First-principles data

| Compound | Case | Theory | Remark | Result |
|---|---|---|---|---|
| Ru(0001) slab with an ordered (2×2) overlayer of O adatoms in threefold hcp positions (¼ monolayer) | C atom (bonded to 3 H, and to Ru of the surface) of intact adsorbed AlMe3, surface coverage 0.99 nm⁻² | PBEsol ΔSCF on r²SCAN+rVV10 geometries | not checked against measurements; partly dissociated, with a bond stretched by over 18%; at best metastable, as a reacted form is lower | C 1s XPS chemical shift vs. gas-phase Al(CH3)3 (its C bonded to 3 H and Al), corrected by adding the work function of the surface without the adsorbate -0.43 eV |
| hydroxylated α-cristobalite SiO2(101) (single silanols, 4.9 OH/nm²) | C atom (in a molecule with no bond to the surface; bonded to 3 H and C; one of 3 alike) of intact adsorbed tBuCOOH, surface coverage 0.61 nm⁻² | r²SCAN ΔSCF on r²SCAN+rVV10 geometries | not checked against measurements | core-level C 1s binding-energy shift (relative to C bonded to 3 H and C in gaseous tBuCOOH) -0.11 eV; initial-state part of the C 1s shift (relative to C bonded to 3 H and C in gaseous tBuCOOH) 0.38 eV; final-state (screening) part of the C 1s shift (relative to C bonded to 3 H and C in gaseous tBuCOOH) -0.49 eV |
| amorphous Al2O3 with 7.2 OH per nm² | C atom (in C2H6In; bonded to 3 H and In; one of 2 alike) of reacted InMe3 (split into C2H6In (on O) and CH3 (on Al)), coverage 0.90 per nm² | r²SCAN ΔSCF on r²SCAN+rVV10 geometries | not checked against measurements; one small patch, and a learned potential made the glass; the surface is metastable, as it has a lower form; other products may be lower | C 1s core-level shift relative to C bonded to 3 H and In in gas-phase InMe3 -0.84 eV; initial-state part of the C 1s shift (relative to C bonded to 3 H and In in gaseous InMe3) 0.03 eV; final-state (screening) part of the C 1s shift (relative to C bonded to 3 H and In in gaseous InMe3) -0.87 eV |
| clean m-HfO2(-111) | C atom (bonded to H, N and C; one of 2 alike) of intact adsorbed pyridine, surface coverage 0.76 nm⁻² | PBEsol ΔSCF on r²SCAN+rVV10 geometries | not checked against measurements | core-level C 1s binding-energy shift (relative to C bonded to H, N and C in gaseous pyridine) 0.01 eV |
| clean (110) surface of molybdenum | C atom (bonded to H, O and 2 C) of intact adsorbed iPrOH, surface coverage 0.89 nm⁻² | RPBE ΔSCF on r²SCAN+rVV10 geometries | not checked against measurements | core-level C 1s binding-energy shift (relative to C bonded to H, O and 2 C in gaseous iPrOH, after adding the adsorbate-free surface's work function) -1.01 eV |
| Si (elemental silicon) | tellurium–carbon complex (Te_Si–C_i), charge +2, atom: C with 4 Si at 1.80 to 1.95 Å, part of the defect | r²SCAN ΔSCF | such values missed their lab check; one k-point can split like atoms by about 0.3 eV | C 1s BE shift referenced to the carbon-on-silicon defect with charge 0 -0.48 eV; initial-state term of ΔEB(C 1s) (reference: C on the Si site, defect charge 0) -0.54 eV; C 1s XPS shift due to final-state effects (referenced to carbon substituting for silicon in the 0 charge state) 0.06 eV |